Computed values

| crystal | theory | spacing [Å] |
|---|---|---|
| In(101) on YPO4(100) (zircon structure) | r2SCAN+rVV10 | 2.42 |
| Cr(110) on Ca-ended CaZrO3(010) (orthorhombic perovskite structure) | r2SCAN+rVV10 | 2.31 |
| La2O3 (0001)/Bi (0001) interface | r2SCAN+rVV10 | 3.11 |
| rutile-structured TiO2 (110)/Sn (100) interface | r2SCAN+rVV10 | 2.16 |
| CaF2 (111)/Sn (100) interface | r2SCAN+rVV10 | 2.98 |
| polar orthorhombic hafnia-structured HfO2 (100)/Cr (110) interface | r2SCAN+rVV10 | 1.54 |
| CdF2 (110)/Pt (001) interface | r2SCAN+rVV10 | 2.38 |
| LiTaO3 (11−20)/Cr (110) interface | r2SCAN+rVV10 | 1.36 |